Calculated properties

1. bare Rh(111) surface, ordered monolayer of the thiol C2H6S (R-SH → RS* + ½ H2, R = ethyl), molecules packed at 4.6 per nm², 2 to a cell: optB88-vdW on rev-vdW-DF2 geometries (remark: not checked against measurements) reaction energy per molecule relative to the uncoated surface and gas-phase molecules (negative = favorable) -2.02 eV
2. polar o-HfO2 with 6.25% of the cations replaced by Ba and 3.12% of the O sites left vacant as compensation, (001) film with εxx = εyy = -2% in the film plane, one Hf30Ba2O62 SQS supercell, homogeneous reversal via space group Pbcm, O atoms traversing the cation planes: HSE06 on r2SCAN+rVV10 geometries (remark: not checked against measurements) barrier height for polarization switching 139.2 meV per formula unit
3. Ru(EtCp)2 adsorbed on bare Si0.5Ge0.5(100), with buckled dimers (p(2×2)), coverage 0.82 × 10¹⁴ cm⁻², molecular state: rev-vdW-DF2//r2SCAN+rVV10 (remark: the same calculation in r2SCAN+rVV10 missed its lab check; partly dissociated, with a bond stretched by over 18%; one random arrangement of the alloy) energy of adsorption, negative when adsorption is favorable -1.39 eV
4. wurtzite AlN with B on 16.7% of the cation sites and Lu on 16.7% of the cation sites, stress-free, one quasi-random Al32B8Lu8N48 cell: r2SCAN+rVV10 u_avg (wurtzite internal parameter) 0.3880
5. single F adatom on the uncovered wurtzite ZnO(10-10) surface: HSE06//r2SCAN+rVV10 (remark: the same calculation in r2SCAN+rVV10 missed its lab check on barriers; the program warned about an electronic state) lowest hopping diffusion barrier 0.391 eV, adatom migration barrier for hopping in the second most favorable direction 1.260 eV
6. clean Pd(111) surface, C atom (in C6H18N3Si; bonded to 3 H and N; 4.7 Å above the adsorbate-free surface's top heavy atom; one of 5 alike) of reacted SiH(NMe2)3 (split into C6H18N3Si (on Pd) and H (on Pd)), surface coverage 0.95 nm⁻²: r2SCAN ΔSCF on r2SCAN+rVV10 geometries (remark: its lab check passed, but had no case like this; other products may be lower; the hole is probably overscreened in this small cell; a charge-transfer final state, so the main line may lie higher) C 1s binding energy (referenced to the Fermi level, calibrated to one measured line) 286.10 eV
7. amorphous In-Ga-Zn oxide (In:Ga:Zn = 1:2:1), O atom (bonded to 2 In and 2 Ga; 3.47 Å from the defect) at an O vacancy with one H 3.9 Å away (charge -1; as H on metal; the missing O was bonded to 1 In, 2 Ga and 1 Zn; the metals nearest to the vacant site are Ga at 1.8 Å, In at 2.0 Å, In at 2.2 Å, Zn at 2.5 Å and In at 3.2 Å): HSE06 on r2SCAN geometries (remark: such values missed their lab check; a learned potential made the glass; the structure isn't a minimum in HSE06; metals trap two of the electrons, and in HSE06 such forms are almost never as stable as charge +1; the sign means little, as η is near 1) ¹⁷O quadrupolar coupling constant C_Q 2.92 MHz
8. amorphous SiO2 with 4.1 OH per nm², W atom (in a molecule with no bond to the surface; bonded to 6 Cl) of intact adsorbed WCl6, coverage 0.69 per nm²: PBEsol ΔSCF on r2SCAN+rVV10 geometries (remark: its lab check passed, but had no case like this; one small patch, and a learned potential made the glass; the surface is metastable, as it has a lower form; its calibration, in a metal, may not carry over; less sure, as electrons probably drifted into a level that the hole pulls down; functionals disagree widely; less sure for a transition metal in a compound) W 4f7/2 core ionization energy (relative to the vacuum level of the surface with no adsorbate, calibrated using one experimental peak) 41.99 eV
9. tetragonal TaTiN2 [I4_1/amd, tetragonal], Mn_Ta center, alloy with ordered site occupancies: PBEsol on r2SCAN geometries (remark: not checked against measurements) Mn impurity formation energy, referenced to bulk Mn and bulk Ta 1.95 eV
10. orthorhombic (Pca2_1) Hf0.5Zr0.5O2(001) ferroelectric capacitor with Mo(110) electrodes at zero bias, 8 cation planes thick, ordered alloy, bcc Mo strained to fit the film, abrupt single-domain model, polarization counted from cubic fluorite, with V in place of all the outermost cations and 1/2 O added for each outermost cation at its top interface, polarized away from the top interface, at the interface that the polarization points away from: r2SCAN+rVV10 (remark: not checked against measurements; the film reconstructed here) interfacial O–Mo contact density (O in the film, Mo in the electrode) 29.0 per nm², shortest O(film)–Mo(electrode) distance 2.03 Å, average contact length d_avg from oxygen in the film to molybdenum in the electrode 2.15 Å, interfacial V–Mo contact density (V in the film, Mo in the electrode) 20.2 per nm², shortest V(film)–Mo(electrode) distance 2.73 Å, average contact length d_avg from vanadium in the film to molybdenum in the electrode 3.25 Å
11. GaP, V_P center, M_tot = 0 μ_B at q = -1, M_tot = 1 μ_B at q = -2: HSE06 (remark: one charge is never the lowest (negative U)) (-/2-) double acceptor level above the valence band 2.10 eV, (-/2-) double acceptor level below the conduction band 0.15 eV
12. c-BN, H_i–Mg_B complex, charge -1, spin 1/2, about C3v symmetry, nucleus: B with 4 N at 1.51 to 1.61 Å and 1 H at 1.61 Å, 1.61 Å from the atom with the most spin, mean of 3 alike: HSE06 (remark: this charge is never the stable one; in a test radical the isotropic part was over 25% off the all-electron value) isotropic component of the boron-11 hyperfine interaction 2.61 MHz, axial part b of the boron-11 hyperfine tensor (where A∥ = a + 2b) 2.20 MHz
13. amorphous InGaZnO_x (In/Ga/Zn molar ratio 5/1/6), Zn atom (bonded to 5 O; 3.64 Å from the defect) at interstitial H (charge -1; as H on metal; nearest metals In at 1.8 Å, In at 1.9 Å, In at 2.8 Å, Ga at 3.1 Å and In at 3.5 Å): HSE06 on r2SCAN geometries (remark: such values missed their lab check; a learned potential made the glass; usually not the lowest form at this charge; includes a lasting rearrangement of the glass) QCC C_Q for Zn-67 -30.9 MHz
14. amorphous InGaZnO_x (In/Ga/Zn molar ratio 3/1/1), O atom (bonded to 3 In; 4.00 Å from the defect) at an O vacancy with one H 3.4 Å away (charge -1; as H on metal; the missing O was bonded to 2 In, 1 Ga and 1 Zn; the metals nearest to the vacant site are In at 1.9 Å, In at 1.9 Å, In at 2.5 Å, Zn at 2.5 Å and Ga at 3.3 Å): r²SCAN (remark: not checked against measurements; a learned potential made the glass; metals trap two of the electrons, and in HSE06 such forms are almost never as stable as charge +1; without the cell's charged background, about 0.2 eV higher per unit of positive charge; with the core hole its sign may differ) initial-state ΔBE(O 1s) vs. the O mean in the defect-free film -0.42 eV, initial-state ΔBE(O 1s) vs. the same atom without the defect -0.13 eV
15. bare CoSi2(111), ending in a Si-Co-Si trilayer, surface Co atom (bonded to 7 Si, and to O and Ru of the adsorbate; 0.7 Å below the adsorbate-free surface's top heavy atom) beside reacted RuO4 (split into O3Ru (on Co and Si) and O (on Co and Si)), coverage 0.91 per nm²: PBEsol ΔSCF on r2SCAN+rVV10 geometries (remark: its lab check passed, but had no case like this; other products may be lower) Co 2p3/2 binding energy shift relative to the substrate peak -0.44 eV
16. tellurium-doped GaP (F-43m) with a dopant concentration of 3.9×10²⁰ atoms/cm³ (1.56% of the phosphorus replaced), non-SOC calculation, ordered array of neutral impurities, host at its undoped r2SCAN lattice constants: r²SCAN (remark: not checked against measurements) energy separation of the L valley from the lowest conduction band minimum in the undoped crystal 0.184 eV, dopant-induced change in the L-valley offset from the conduction band edge 0.016 eV, energy of the Γ valley above the CBM (undoped) 0.486 eV, conduction valley shift (EΓ − Ec)_doped − (EΓ − Ec)_undoped 0.013 eV
17. atomic F on the Si-terminated hexagonal MoSi2(10-11) surface, F adlayer at 9.8 at./nm² (7 at./cell), energetically preferred site of the most weakly held atom, rest of the layer still on the surface: rev-vdW-DF2 (remark: metastable, as a structure with a displaced host atom lies lower) F height above the topmost atoms of the clean surface 1.26 Å, closest fluorine–silicon contact distance 1.65 Å, distance from F to its nearest F neighbor in the adlayer 2.89 Å, F Bader charge -0.83 e
18. Cl-adsorbed Si(111) (θ = 2.6 Cl/nm², clean starting surface: 2×2 with adatoms and rest atoms), reaction HCl(g) → Cl(surface) + 1/2 H2(g), lateral cell area of 1.53 nm²: HSE06//r2SCAN+rVV10 (remark: r2SCAN+rVV10 missed its lab check on metals; a rebuilt layer, which a real surface needn't reach) average reaction energy from zero to this coverage -1.80 eV
19. A-type La2O3, Bi_La center, M_tot = 1 μ_B at q = -1, M_tot = 0 μ_B at q = -2: HISS (remark: one charge is never the lowest (negative U); the same atoms are lower as another defect; such values missed their lab check) E_rel (q = -1, from the q = -2 geometry) 1.20 eV, Huang–Rhys factor S for relaxation in charge state -1 from the geometry of charge state -2 54, ħω_eff, charge state q = -1, along the -1/-2 configuration coordinate 18 meV, E_rel (q = -2, from the q = -1 geometry) 1.29 eV, Huang–Rhys factor S for relaxation in charge state -2 from the geometry of charge state -1 49, ħω_eff, charge state q = -2, along the -1/-2 configuration coordinate 22 meV
20. protonolysis reaction B(CH3)(NH2)2(g) + NH3(g) → B(NH2)3(g) + CH4(g): ωB97M-V//ωB97X-D3(BJ) (remark: this method missed its lab check on activation energies) ΔH‡(298 K) relative to separated reactants on the singlet surface 203.6 kJ/mol
21. near-interface V_O, monoclinic ZrO2(001) on amorphous SiO2, 0.6 Å from interface 2 in a-SiO2, coordinated by 1 Si and 1 Zr: TASK (remark: one site in one model; not converged with the cell's size; the same calculation in HSE06 missed its lab check) Et − EV (+2/0, m-ZrO2) 3.42 eV
22. monoclinic ZnGaInO4 [P2/m, monoclinic], V_In–W_In complex, Ga and Zn ordered in rows, charge -1, spin 1/2, on the In site with 6 O at a mean 2.19 Å and the In site with 6 O at a mean 2.19 Å, about C1 symmetry, nucleus: O with 1 W at 2.03 Å, 1 Zn at 2.03 Å and 2 In at 2.21 to 2.22 Å, 2.03 Å from the atom with the most spin: DD-PBE0 on HSE06 geometries (remark: sensitive to the k-mesh) ¹⁷O Fermi contact term -5.16 MHz, anisotropic part b of the ¹⁷O hyperfine interaction (A∥ = a_iso + 2b) -4.23 MHz, ¹⁷O nuclear quadrupole coupling e²Qq/h 1.00 MHz, atomic spin population (Voronoi partitioning) 0.041 electrons
23. breaking of the silicon–silicon bond in SiH3-SiH3 (a molecular model of silicon) by the HF2⁻ ion in water, cluster-continuum, 1 added explicit waters, etchant at 1 M, addition–elimination via an adduct: LC-ωPBE-D3(BJ)/SMD//B3LYP-D4 (remark: this method missed its lab check; with so few waters the separated reactants lie too high, so the etchant seems too reactive) ΔG(separated reactants → reactant complex) at 25 °C 32.3 kJ/mol, ΔG(INT) vs. separated reactants (adduct, 25 °C) 67.3 kJ/mol, ΔG(25 °C) for separated reactants → TS2 (2 H transfers accompanying Si–Si cleavage) 111.1 kJ/mol, product-complex free energy at 25 °C, referenced to the free reactants -65.7 kJ/mol
24. gaseous Al(CF3)2, name: bis(trifluoromethyl)aluminium: binary-encounter-Bethe (BEB) theory on G0W0 levels//ωB97X-D3(BJ) (remark: not checked against measurements) electron-impact total ionization cross section (TICS) at 70 eV 12.1 Å², electron-impact total ionization cross section (TICS) at 100 eV 12.8 Å², electron-impact total ionization cross section (TICS) at 200 eV 11.5 Å², electron-impact total ionization cross section (TICS) at 500 eV 7.53 Å², electron-impact total ionization cross section (TICS) at 1000 eV 4.77 Å²
25. reaction Ru(acac)2(CO)2* → Ru(acac)(CO)2* + acac* on Al-terminated RuAl(100) precovered with 1.9 acac per nm², 1.61 nm² cell, acac: acetylacetonate: harmonic transition-state theory on RPBE//rev-vdW-DF2 (remark: the barrier may be far too high, as the path may not begin at the reactant's lowest pose; any barrier to entering the layer is left out; may be too fast, as any rise to the separated fragments isn't counted) log10 of the reactive sticking probability at 300 °C, assuming no blocking by the layer -15.2
26. gas-phase dissociative electron attachment e⁻ + Y(NH2)(OEt)2 → Y(NH2)(OEt) + OEt⁻: r2SCAN-D4//ωB97X-D3(BJ) (remark: not checked against measurements) thermodynamic threshold energy at 0 K 3.07 eV
27. zero-bias junction of FE HfO2(001) (Pca2_1) with Ti-terminated TiN(111) on both sides, 8 cation planes thick, rock-salt TiN strained to fit the film, abrupt single-domain model, polarization counted from cubic fluorite, with 1/2 F added for each outermost cation at its top interface, at the top electrode: PBEsol on r2SCAN+rVV10 geometries (remark: the same calculation in r2SCAN+rVV10 missed its lab check; includes any change in the interface's bonding) change in electron Schottky barrier height on polarization reversal (P away from minus toward the electrode) 0.46 eV
28. gas-phase dissociation VCl3(OtBu)⁺ → VCl3 + OtBu⁺ (rearranged): ωB97M-V//ωB97X-D3(BJ) (remark: not checked against measurements) fragmentation energy at 0 K 0.61 eV
29. amorphous HfO2 surface at a coverage of 6.7 F atoms per nm², C atom (bonded to 3 H and Si; one of 6 alike) of intact adsorbed SiMe3(NHSiMe3), surface coverage 0.84 nm⁻²: r2SCAN ΔSCF on r2SCAN+rVV10 geometries (remark: its lab check passed, but had no case like this; one small patch, and a learned potential made the glass; the surface is metastable, as it has a lower form) C 1s core ionization energy (relative to the vacuum level of the surface with no adsorbate, calibrated using one experimental peak) 289.82 eV
30. reaction Ru(dmbd)(CO)3* → Ru(dmbd)(CO)2* + CO* on Ru(0001) precovered with 3.8 NH per nm², 1.59 nm² cell, dmbd: 2,3-dimethylbutadiene: harmonic transition-state theory on optB88-vdW//rev-vdW-DF2 (remark: the same calculation in rev-vdW-DF2 missed its lab check on clean surfaces' barriers; a ligand is bound by another atom than usual; may be too fast, as any rise to the separated fragments isn't counted) log10 k_fwd (s⁻¹) at 200 °C 10.8, log10 k_fwd (s⁻¹) at 300 °C 11.2, log10 k_fwd (s⁻¹) at 400 °C 11.5
31. OH/H-terminated Ge(100)-(2×1) (one of each per dimer, all OH on the same side of the dimer row), surface Ge atom (bonded to H and 2 Ge, and to F of the adsorbate; 1.6 Å below the adsorbate-free surface's top heavy atom) beside reacted F2 (split into 2 × F (on Ge)), surface coverage 0.78 nm⁻²: r2SCAN ΔSCF on r2SCAN+rVV10 geometries (remark: a 3p hole stands in for the 3d one; other products may be lower) Ge 3d5/2 core ionization energy (relative to the vacuum level of the surface with no adsorbate, calibrated using one experimental peak) 34.82 eV, Ge 3d5/2 binding energy shift relative to the substrate peak 0.98 eV, initial-state contribution to the Ge 3d5/2 core-level shift relative to the substrate peak 0.44 eV, final-state relaxation term in BE(Ge 3d5/2) − BE(substrate Ge 3d5/2) 0.54 eV
32. rutile TiO2 [P4_2/mnm, tetragonal], V_Ti center, M_tot = 2 μ_B at q = 0, M_tot = 1 μ_B at q = -1: DD-r2SCAN + one-dimensional multiphonon theory with HSE06 coupling (remark: one charge is never the lowest (negative U); one vibration describes it poorly; depends on the cell's size; from an extrapolated curve; other routes probably dominate; such values missed their lab check badly, and real capture can be far faster) direct multiphonon electron capture cross-section at 300 K, charge state 0 1.5e-18 cm²